BeMg4Se5 in I-4 by TASK => hole mass (harmonic mean over directions) 0.633 m_e
Br6CuLi3 in R3 by HSE => hole mass (harmonic mean over directions) 0.823 m_e, largest spin moment on one atom 0.654 μB
CdMgSe6Zn4 in P3m1, -2.25% uniaxial strain along [1-100] by MS-PBEl => hole mass (harmonic mean over directions) 0.422 m_e
SrNiO3 in P63mc, -0.75% biaxial strain in the (11-20) plane by GGA-PBEsol (remark: doubtful) => hole mass (harmonic mean over directions) 3.700 m_e
AgLi2S2Se2Ta in Fmm2 by DFT-LDA => hole mass (harmonic mean over directions) 1.080 m_e
ordered Cs2SrCl2I0.5Br1.5 in Amm2 by MGGAC (remark: doubtful) => hole mass (harmonic mean over directions) 2.582 m_e
NaMg2AlSeS3 in Cm by GGA-PBEsol (remark: doubtful) => hole mass (harmonic mean over directions) 1.588 m_e
Br4Ge in I-42m, at 3 GPa by rVV10 (remark: doubtful) => hole mass (harmonic mean over directions) 0.653 m_e
AlLa2O6Sc in P-6m2 by GGA-PBEsol => hole mass (harmonic mean over directions) 1.474 m_e
CsGaTe2 in Ama2 by mBJ => hole mass (harmonic mean over directions) 1.151 m_e
Cl2O in I41/amd, at 0.5 GPa by HSE06+D3 (remark: doubtful) => hole mass (harmonic mean over directions) 3.623 m_e
Cl6KNaTh in Cm, on the lattice of KNaPuCl6 by GGA-PBEsol (remark: doubtful) => hole mass (harmonic mean over directions) 2.769 m_e
ordered CdSe0.125Te0.875 in R3m by r²SCAN => hole mass (harmonic mean over directions) 0.224 m_e
Al3O6Y in R-3 by WC => hole mass (harmonic mean over directions) 1.351 m_e
KNiO6I in P312 by mTASK (remark: doubtful) => hole mass (harmonic mean over directions) 4.534 m_e
H6NiPb in R-3m by GGA-PBEsol (remark: doubtful) => hole mass (harmonic mean over directions) 0.306 m_e